Compound	Space group	Functional	Effective mass of holes in the a–b plane [m₀]	Hole mass parallel to the c-axis [m₀]
ErSb2O4Cl	No. 123	r2SCAN meta-GGA	0.68	1.4